Simulation summary

compound & symmetry & case & functional & remark & result \\
\hline
TiAl3 & I4/mmm & Pt replacing Al (site 4 of 5), 4.17% Pt & r²SCAN & - & length of lattice vector a 3.866 Å; cell parameter along the c axis 33.37 Å; average nearest-neighbor distance at the 12-coordinate dopant site 2.769 Å; volumetric strain based on volume per atom -0.066 % \\
Ba2SrCa & P4mm & (110) surface, 10.1 Å film & HISS+SOC & - & calculated band gap Eg 0.00 eV \\
PdNiAuIn2 & P3m1 & (11-20) surface, 4.4 Å film & HISS & doubtful: it includes the strain energy of another functional's geometry & surface energy γ 0.97 J/m^2 \\
InAlSe2 & C2/c & (001) surface, 17.2 Å film & r²SCAN & - & E_vac − E_VBM 4.95 eV \\